* amorphous SiO2 with 4.1 OH per nm², reaction O-[C4H12NSi]* + HfI4 → O-HfI3* + [C4H12NSi]I at a full inhibitor layer of bis(dimethylamino)dimethylsilane (bound by SiMe2(NMe2)2 + H* → SiC4H12N* + C2H7N; 2.1 per nm²), less one molecule per cell,, 1.45 nm² cell, gas at 10 Pa: transition-state theory on optB88-vdW//r2SCAN+rVV10 (remark: not checked against measurements; one patch of a glass that a learned potential made; the reference layer relaxed to a lower form; the slab has a lower form; with estimated vibrations) log10 of the first-order rate constant for reaction of the adsorbed species, in s⁻¹, at 250 °C -2.1
* surface reaction Mo(PF)F_ads → Mo(PF)_ads + F_ads on single-crystal Mo(110): RPBE//rev-vdW-DF2 Ea from the adsorbed reactant 0.63 eV
* C-type dysprosia, interstitial Cl atom: r2SCAN with HSE06 band edges (remark: a lower state may be missing; the guest may have taken a host atom's site; a charge may not be stable) ZPL (e⁻ capture at q = 0) 3.86 eV, lattice reorganization energy λ (e⁻ capture, initial q = 0) 1.33 eV, full width at half maximum of the emission band at 300 K for electron capture at charge 0 0.69 eV
* Ir(111)-(2×2) with 0.25 ML of O in fcc sites, surface O atom (bonded to Ir, and to C of the adsorbate; 0.8 Å above the adsorbate-free surface's top heavy atom) beside intact adsorbed hexafluoroacetylacetone (enol), 0.98 nm⁻² coverage: RPBE ΔSCF on r2SCAN+rVV10 geometries (remark: its lab check passed, but had no case like this; a bond of the surface opens) binding energy of the O 1s photoemission line (zero at the Fermi level, calibrated using one measured line) 530.46 eV